Computed values

compound	space group	case	theory	result	observed
scheelite-type calcium tungstate	-	-	DFT (r2SCAN)	lattice parameter a 5.258 angstrom; c lattice constant 11.36 angstrom; density ρ 6.088 g/cc; average nearest-neighbor distance 1.906 angstrom	a = 5.243, c = 11.376 Å (scheelite, single crystal, single-crystal X-ray diffraction), density = 6.06 g/cm³ (scheelite, 298 K)
Pt₂Ag₅Au₅	Pmmm	ε_[010] = +2%, uniaxial	DFT (r2SCAN)	lattice parameter a 4.008 angstrom; lattice constant b 4.201 angstrom; c lattice constant 12.15 angstrom; density ρ 15.53 g/cc; average nearest-neighbor distance 2.837 angstrom; shortest Au–neighbor distance in the first coordination shell 2.801 angstrom	-
HfNiSi₃	P2/m	-	DFT (PBEsol)	lattice parameter a 3.863 angstrom; lattice constant b 3.744 angstrom; c lattice constant 10.25 angstrom; density ρ 7.334 g/cc; average nearest-neighbor distance 2.310 angstrom; lattice angle β of the conventional cell 100.9 deg	-
Ga₂AlPAs₂	P3m1	-	DFT (r2SCAN)	lattice parameter a 3.958 angstrom; c lattice constant 19.40 angstrom; density ρ 4.381 g/cc; average nearest-neighbor distance 2.407 angstrom	-
Mg₃PdAu₅Zn₃	Imm2	-	DFT (r2SCAN)	lattice parameter a 4.470 angstrom; lattice constant b 13.41 angstrom; c lattice constant 6.462 angstrom; density ρ 11.66 g/cc; average nearest-neighbor distance 2.724 angstrom; shortest Pd–neighbor distance in the first coordination shell 2.706 angstrom	-
HgI	I4/mmm	-	HSE06+D3	lattice parameter a 5.044 angstrom; c lattice constant 11.70 angstrom; density ρ 7.306 g/cc; average nearest-neighbor distance 2.679 angstrom; shortest Hg–neighbor distance in the first coordination shell 2.625 angstrom; longest Hg–neighbour distance in the first coordination sphere 2.733 angstrom	a = 4.93, c = 11.64 Å (D3_1 type), density = 7.78 g/cm³ (tetragonal)
Ti₄CrFe₃	P4/mmm	-	DFT (PBEsol)	lattice parameter a 2.932 angstrom; c lattice constant 11.83 angstrom; density ρ 6.712 g/cc; average nearest-neighbor distance 2.539 angstrom	-
V₅Mo₃	P4/mmm	ε_[001] = +2.4%, uniaxial	DFT (r2SCAN)	lattice parameter a 3.026 angstrom; c lattice constant 12.41 angstrom; density ρ 7.930 g/cc; average nearest-neighbor distance 2.639 angstrom; shortest Mo–neighbor distance in the first coordination shell 2.633 angstrom; longest Mo–neighbour distance in the first coordination sphere 2.655 angstrom	-